First-principles data

N_O near the a-HfO2/a-In3GaZn2O8 interface, site in the amorphous In3GaZn2O8 film, 0.5 Å off interface 1, bonds to 1 gallium, 1 hafnium and 1 zinc | TASK (remark: one site in one model; shallow levels aren't counted; includes a wider rearrangement of the stack; a more oxidized form may be more stable) | stable charge with the Fermi level at the VBM of amorphous In3GaZn2O8 5 e | stable charge with the Fermi level at the CBM of amorphous In3GaZn2O8 -1 e